DFT results

Calculations on an F atom (bonded to Ta, and to Si of the surface) of intact adsorbed TaF5 on bare Si(100) in the p(2×2) buckled-dimer reconstruction (θ = 0.85 nm⁻²) with PBEsol ΔSCF on r2SCAN+rVV10 geometries (remark: its lab check passed, but had no case like this; partly dissociated, with a bond stretched by over 18%) yield a core-level F 1s binding energy (from the vacuum level of the adsorbate-free surface, calibrated to one measured line) of 691.17 eV.
Calculations on Na on Zr's site in ZrO2 (space group P42/nmc) with r2SCAN with HSE06 band edges (remark: a charge may not be stable; the host's gap may be too narrow; the carriers probably lie mostly on the host's atoms) yield a transition level above valence band (-1/-3) of 1.50 eV and a transition level below conduction band (-1/-3) of 4.20 eV.
Calculations on the gas-phase reaction Ti(CH3CH(CH3)O)4 → TiH(CH3CH(CH3)O)3 + CH3C(CH3)O with PBE0-D3(BJ) (remark: the same calculation in ωB97M-V missed its lab check on main-group barriers; the saddle lies below the separated products) yield an activation enthalpy at 298 K (one step) of 195.9 kJ/mol and an activation entropy at 298 K and 1 bar (one step) of 2 J/(mol K).
With RPBE//rev-vdW-DF2, we obtain for atomic Br adlayer on Al-terminated Al3Ti(110) (slab cell with a surface area of 1.4 nm²) (remark: not checked against measurements; the surface itself rearranges; may be far too high, as forms that rebuild the surface were set aside) a mean formation energy per adsorbate (8.6 per nm², against Br2(g)) of -1.34 eV and a mean formation energy per adsorbate (10.0 per nm², against Br2(g)) of -1.16 eV.
With PBE0-D3(BJ)//ωB97X-D3(BJ), we obtain for the gas-phase dissociative electron attachment e⁻ + Ru(allyl)(cod) → Ru(allyl)⁻ + cod (cod: 1,5-cyclooctadiene) (remark: not checked against measurements; a ground state's spin is unsure; lacks the spin-orbit correction) a thermochemical threshold energy at 0 K of 2.76 eV.
Calculations on an O atom (bonded to 3 Ga; 3.01 Å from the defect) at an O vacancy holding one H (charge +1; as H on metal; the missing O was bonded to 3 Ga; nearest metals Ga at 1.7 Å, Ga at 1.9 Å, Ga at 2.5 Å, Ga at 3.1 Å and Ga at 3.5 Å) in a-Ga2O3 with HSE06 on r2SCAN geometries (remark: such values missed their lab check; a learned potential made the glass) yield a quadrupole coupling C_Q of ¹⁷O of 5.69 MHz.
With scalar-relativistic r2SCAN, we obtain for the isolated neutral Be–Tc diatomic system (lowest-lying state found, measured from the free-atom dissociation limit) (remark: not checked against measurements) an interaction energy (0.1 Å apart) of 11639.0 eV, an interaction energy (0.125 Å apart) of 8010.5 eV, an interaction energy (0.15 Å apart) of 5790.4 eV, an interaction energy (0.2 Å apart) of 3389.3 eV, an interaction energy (0.25 Å apart) of 2201.3 eV and an interaction energy (0.3 Å apart) of 1491.7 eV.
Calculations on the etch step *AlBr + HBr(g) → *AlBr-Br + H (on 1 N) (HBr splitting its H-Br bond; once the site has reacted with 1 HBr) on clean AlN(10-10) (A_cell = 0.93 nm²) with r2SCAN+rVV10 (remark: not checked against measurements; other bonds change too; the product isn't quite the equation's) yield a reaction energy (from the separated reactants to the product) of -3.08 eV.
With r2SCAN-D4//ωB97X-D3(BJ), we obtain for the gas-phase dissociation BBr3(py) → BBr3 + pyridine (py: pyridine) (remark: not checked against measurements) a bond dissociation energy at 0 K of 1.20 eV.
Calculations on a free-standing (11-20) film of 10 cation layers cut from wurtzite (P63mc) ZnO (at +2% biaxial strain, bare) with r2SCAN+rVV10 (remark: not checked against measurements) yield an effective coordination number in cation layer 1 (counted from the surface, mean of both faces) of 3.0, an effective coordination number in cation layer 2 (counted from the surface, mean of both faces) of 4.0, an effective coordination number in cation layer 3 (counted from the surface, mean of both faces) of 4.0, an effective coordination number in cation layer 4 (counted from the surface, mean of both faces) of 4.0 and an effective coordination number in cation layer 5 (counted from the surface, mean of both faces) of 4.0.
Calculations on a Hf atom (bonded to 4 N, and to O and Ir of the surface) of intact adsorbed Hf(NMe2)4 on O-covered Ir(111) (0.25 ML, fcc sites, 2×2) (θ = 0.98 nm⁻²) with PBEsol ΔSCF on r2SCAN+rVV10 geometries (remark: its lab check passed, but had no case like this; its calibration, in a metal, may not carry over; less sure for a transition metal in a compound) yield a core-level Hf 4f7/2 binding energy (from the Fermi level, calibrated to one measured line) of 14.99 eV.
With rev-vdW-DF2, we obtain for Mo(N(CH3)2)4 adsorbed on Si-terminated tetragonal MoSi2(112) precovered with 3.6 N(CH3)2 per nm² (slab cell with a surface area of 1.65 nm²) (remark: this method missed its lab check on clean surfaces) an adsorption energy (negative if bound) of -0.73 eV.
With r²SCAN, we obtain for a hydrogen–carbon defect pair (H(i)–C(B)) in h-boron nitride (at the measured lattice, charge 0, C3v symmetry, atom: the defect's C, with 1 H and 3 N as neighbours) a single-atom (Einstein) wavenumber (stiffest axis, with all other atoms held) of 1134 cm-1, a single-atom (Einstein) wavenumber (middle axis, with all other atoms held) of 985 cm-1 and a single-atom (Einstein) wavenumber (softest axis, with all other atoms held) of 984 cm-1.
With r2SCAN+rVV10, we obtain for an F atom (bonded to Ge; accepting an H bond from O; one of 4 alike) of intact adsorbed GeF4 on α-Al2O3 (0001) (hydroxylated, bridging OH: 15.3 nm⁻²) (θ = 0.73 nm⁻²) a bond length F-Ge of 1.74 Å, a hydrogen-bond length from H to its acceptor (accepted from O) of 2.20 Å and a height above the adsorbate-free surface's top heavy atom of 2.6 Å.
With B2GP-PLYP-D3(BJ)//ωB97X-D3(BJ), we obtain for gaseous Y(MeCp)2 (name: bis(methylcyclopentadienyl)yttrium) (remark: not checked against measurements) a vertical ionization energy of 4.61 eV, an adiabatic ionization energy of 4.59 eV, a vertical electron affinity of 0.17 eV, an adiabatic electron affinity of 0.29 eV and an anion vertical detachment energy of 0.29 eV.
With r2SCAN-D4/SMD//B3LYP-D4, we obtain for the aqueous cleavage of the Si-N bond of Si(NH2)3-N(SiH3)2 (a cluster model of silicon nitride) by HO2⁻ (keeping its O-O bond) (3 further explicit waters, etchant at 1 mol/L, associative path) (remark: this method missed its lab check; the change with temperature is unreliable; ωB97M-V's Si-N barriers are far below those from measured etch rates) a log10 of the Eyring rate per bond in s⁻¹ (80 °C, 1 mol/L of etchant) of 2.4.
With LAK, we obtain for B3Ru7 (space group P63mc) (r2SCAN-optimized geometry) a product ρλ of resistivity and mean free path (constant mean free path, along a) of 17.6 ×10⁻¹⁶ Ω m², a product ρλ of resistivity and mean free path (constant mean free path, along c) of 11.9 ×10⁻¹⁶ Ω m² and a product ρλ of resistivity and mean free path (constant mean free path, from the conductivity's mean over directions) of 15.2 ×10⁻¹⁶ Ω m².
With HSE, we obtain for a vacant gallium site (VGa) in gallium nitride (charge -1, spin 1, about Cs symmetry, nucleus: Ga with 4 N at 1.87 to 2.01 Å, 4.68 Å from the atom with the most spin) (remark: the isotropic part lacks core polarization) a principal ⁶⁹Ga hyperfine value (smallest in size) of -4.91 MHz, a principal ⁶⁹Ga hyperfine value (middle in size) of -6.07 MHz and a principal ⁶⁹Ga hyperfine value (largest in size) of -6.45 MHz.
Calculations on the O-transfer step from adsorbed CH2C(O)CHCCH to the Mo(110) surface, CH2C(O)CHCCH* → CH2CCHCCH* + O* with rev-vdW-DF2 yield a C-O distance in the transition state (breaking bond) of 1.74 Å, a magnitude of the transition state's imaginary frequency (rigid slab) of 538 cm-1, a net Bader charge on the adsorbate in the transition state of -2.40 e and a zero-point correction to the forward barrier of -0.10 eV.
With r2SCAN+rVV10, we obtain for Gd-doped wurtzite GaN with Gd on 33.3% of cation sites (stress-free, single Ga32Gd16N48 special quasirandom structure, collective polarization reversal through the hexagonal-BN-like intermediate) (remark: this method missed its lab check; real films switch at far lower fields) an intrinsic coercive field from the path's steepest slope (forward) of 24.8 MV/cm and an intrinsic coercive field from the path's steepest slope (backward) of 26.4 MV/cm.
Calculations on the gas-phase reaction Ca(OEt)2 → CaH(OEt) + MeCHO with r2SCAN-D4//PBE0-D3(BJ) (remark: not checked against measurements) yield a reaction enthalpy at 298 K of 230.8 kJ/mol.
Calculations on a freestanding [111]-oriented nanowire, 0.75 nm in diameter, of rhodium silicide (space group P213) (28 atoms/cell, cell formula Rh14Si14, 300 K, I ∥ wire axis) with PBEsol + non-self-consistent spin-orbit coupling on rescaled r2SCAN geometries (remark: not checked against measurements; partly reconstructed from the ideal cut; gapped, so only thermal carriers conduct and the value is very unsure) yield a ballistic conductance of 0.285 G₀, a ballistic conductance per cross-sectional area of 0.0500 ×10¹⁵ S/m², a ratio to the bulk's ballistic conductance per area of 0.497 and a ratio to the bulk's conductivity (at the same constant relaxation time) of 0.193.
With LAK on r2SCAN geometries, we obtain for a Ga atom (bonded to 4 O; 2.17 Å from the defect) at interstitial H (charge +1; as a hydroxyl; nearest metals Ga at 2.2 Å, Ga at 2.5 Å, Ga at 2.7 Å, In at 2.8 Å and Ga at 3.3 Å) in a-InGaZnO (In:Ga:Zn = 2:2:1) (remark: such values missed their lab check; a learned potential made the glass) a quadrupole coupling C_Q of ⁷¹Ga of 12.9 MHz.
Calculations on the reaction OH* + CF3COOH → O2CCF3* + H2O on amorphous SiO2 surface with an OH density of 4.1 nm⁻² (in-plane cell area 1.45 nm²) with r2SCAN+rVV10 (remark: not checked against measurements; one patch of a glass that a learned potential made; the slab has a lower form) yield a reaction energy (from the separated reactants to the adsorbed products) of -0.55 eV, a reaction energy (from the separated reactants to the separated products) of 0.11 eV, a reaction energy (from the separated reactants to the separated products, with the surface annealed) of -0.07 eV and a desorption energy of the gaseous product of 0.67 eV.